Calculated properties

m-HfO2(001) (bare, reconstructed), recoil ejection of O from the surface, single trajectory, O bonded to 4 Hf atoms of the slab and 2.13 Å lower than the highest atom, given 13.89 eV of kinetic energy along the outward normal, 1.06 nm² supercell, T = 0 K / r2SCAN molecular dynamics / magnetic moment from the spin density inside the O's atomic spheres at a simulation time of 4.23 fs 0.00 μ_B / magnetic moment from the spin density inside the O's atomic spheres at a simulation time of 8.79 fs 0.00 μ_B / magnetic moment from the spin density inside the O's atomic spheres at a simulation time of 12.97 fs 0.00 μ_B / magnetic moment from the spin density inside the O's atomic spheres at a simulation time of 18.6 fs 0.00 μ_B / magnetic moment from the spin density inside the O's atomic spheres at a simulation time of 25.14 fs 0.72 μ_B / magnetic moment from the spin density inside the O's atomic spheres at a simulation time of 31.26 fs 0.89 μ_B